Computed values

When Ar trapped at a vacancy of Al in ScAl (Pm-3m) is calculated with PBEsol on rescaled r²SCAN geometries (remark: not checked against measurements), the log10 of the vacancy concentration per host atom required to trap 50% of the Ar at 100 °C is -45.4, the log10 of the vacancy concentration per host atom required to trap 50% of the Ar at 400 °C is -25.7 and the log10 of the vacancy concentration per host atom required to trap 50% of the Ar at 800 °C is -16.5.